AgBa2GePd6 (C2/m, no. 12) by DFT (r2SCAN) -> number of electrons in occupied 4s states per Ge atom 1.5, Ge 4s-band center vs. E_F (occupied states) -9.16 eV, number of electrons in occupied 4p states per Ge atom 2.8, Ge 4p-band center vs. E_F (occupied states) -3.47 eV
F6RbRhSr (Imma, no. 74) by DFT (r2SCAN) -> number of electrons in occupied 4p states per Rb atom 6.0, centroid of the occupied Rb 4p PDOS (E_VBM = 0) -8.92 eV, number of electrons in occupied 4d states per Rh atom 7.1, centroid of the occupied Rh 4d PDOS (E_VBM = 0) -1.96 eV, number of electrons in occupied 2p states per F atom 5.7, centroid of the occupied F 2p PDOS (E_VBM = 0) -3.85 eV